Calculated properties

At the HSE06 level, V_O near the a-Al2O3/bixbyite-In2O3(001) interface (d = 1.1 Å from interface 2 into a-Al2O3, first shell 3 Al / 1 In) (remark: one site in one model; one charge is only metastable; a charge may be bound only by the small cell; this method missed its lab check) shows a transition level above valence band of bixbyite In2O3 (+1/0) of 3.30 eV, a transition level below conduction band of bixbyite In2O3 (+1/0) of -0.70 eV, a transition level above valence band of amorphous Al2O3 (+1/0) of 2.88 eV and a transition level below conduction band of amorphous Al2O3 (+1/0) of 2.55 eV.